Computed values

compound  symmetry  case  theory  remark  volume per atom [Å^3/atom]
rhombohedral HgB2GeO6  R-3, rhombohedral  -  MACE-MPA-0 (machine-learned potential)  -  10.5
rhombohedral Zr5N4  R-3m, rhombohedral  under 5 GPa  PET-OMat-S (machine-learned potential)  -  13.2
hexagonal Nb2MoCrN4  P-6m2, hexagonal  -  SevenNet-l3i5 (machine-learned potential)  -  10.7
orthorhombic V5B6  Cmmm, orthorhombic  (001) biaxial strain, ε = +1.2%  DFT-PBEsol  -  8.7
monoclinic Ga2Sc3N5  C2/m, monoclinic  -  PET-OMat-S (machine-learned potential)  -  10.9
orthorhombic Cd2Pb2S2SeTe  Amm2, orthorhombic  -  DFT (r2SCAN)  -  31.7
monoclinic Ba2Hg2PBiO  Cm, monoclinic  -  DFT-PBEsol  doubtful: the cells may differ in a second way, such as a distortion that only some of them made, so their differences needn't come from the stated change  28.7
cubic CrIr7  Fm-3m, cubic  (111) biaxial strain, ε = +3%  DFT (LDA)  -  14.2
rhombohedral Sn7S2Se2Te3  R-3m, rhombohedral  (0001) biaxial strain, ε = +2.4%  DFT-PBEsol  -  27.9
FeCu3  Cmcm  -  DFT-PBEsol  -  11.5
Mn2Rh3Sb  P-3m1  -3% biaxial strain in the (0001) plane  DFT-PBEsol  -  14.1
orthorhombic MgCdHgS3  C222, orthorhombic  -  PET-OMat-S (machine-learned potential)  -  25.3
hexagonal SrAuAs  P-6m2, hexagonal  -  DFT (r2SCAN)  -  25.0
monoclinic Ag4Fe2Sn2Se7S  Pm, monoclinic  -  DFT (r2SCAN)  -  25.8
rhombohedral Sc4Ni3In  R-3m, rhombohedral  -  hybrid DFT (HSE06)  -  17.4
tetragonal NbCu  P4/nmm, tetragonal  -  DFT (r2SCAN)  -  15.2